{"compound": "La2Pd2O7", "space_group": "Fd-3m", "method": "DFT-HSE06", "computed band gap [eV]": 2.0}
{"compound": "Li₂Zr₂IrPtAlSn", "space_group": "R3m", "system": "(112̄0)-oriented surface", "method": "DFT-r2SCAN", "γ_surf [J m⁻²]": 1.8}
{"compound": "Zr₃TaWN₃", "space_group": "P4/nmm", "method": "DFT-r2SCAN", "computed band gap [eV]": 0.0}
{"compound": "Nb₃MnP₄", "space_group": "P6̄m2", "method": "r2SCAN+rVV10", "average volume per atom [Å3/atom]": 16}
{"compound": "LiGeTe₂", "space_group": "R3̄m", "method": "r2SCAN+rVV10", "magnetic moment per atom [μB per atom]": 0.0}
{"compound": "alpha-NaAlO2", "space_group": "R-3m", "method": "r2SCAN+U", "D_calc [g/cm³]": 3.62, "expt.": "density = 3.61 g/cm³ (α-NaFeO2 type, high-pressure form, synthesised at 110 kbar and 900 C)"}
{"compound": "RuNb2O6", "space_group": "Pbcn", "method": "DFT-r2SCAN", "average volume per atom [Å3/atom]": 11}
{"compound": "V₃SnSb₂", "space_group": "P2₁/m", "method": "DFT-r2SCAN", "formation energy [eV atom⁻¹]": -0.1}
{"compound": "CoN", "space_group": "F4̄3m", "method": "DFT-r2SCAN", "incompressibility [GPa]": 198}
{"compound": "CuCoO₃", "space_group": "P1̄", "method": "r2SCAN+U+rVV10", "magnetic moment per atom [μB per atom]": 0.0}
{"compound": "In₂GaVO₆", "space_group": "P6̄m2", "method": "DFT-r2SCAN", "formation energy [eV atom⁻¹]": -2.1}
{"compound": "BaZnAs₂O₅", "space_group": "P3₂21", "method": "DFT-r2SCAN", "formation energy [eV atom⁻¹]": -1.9}
{"compound": "CdTi₂Se₄", "space_group": "Fd3̄m", "method": "DFT-r2SCAN", "formation energy [eV atom⁻¹]": -1.1}
{"compound": "α-B2O3", "space_group": "P3121", "method": "DFT-r2SCAN", "shear modulus [GPa]": 50, "Young's modulus [GPa]": 113, "expt.": "B2O3 (amorphous): Young's modulus = 17.4 GPa (293 K); B2O3 (amorphous, glass): shear modulus = 6.7 GPa (ultrasonic)"}
{"compound": "Sc2Se3", "space_group": "R-3c", "system": "(0001) surface", "method": "DFT-r2SCAN", "γ_surf [J m⁻²]": 0.1}
{"compound": "MnInO(AsO₄)", "space_group": "P1̄", "method": "r2SCAN+U+rVV10", "formation energy [eV atom⁻¹]": -1.8}